Calculated properties

* Fe2 Si1 Sn1 (P-6m2): MACE-MPA-0 (machine-learned potential) (remark: without LO-TO splitting) top zone-centre optical mode 347 cm⁻¹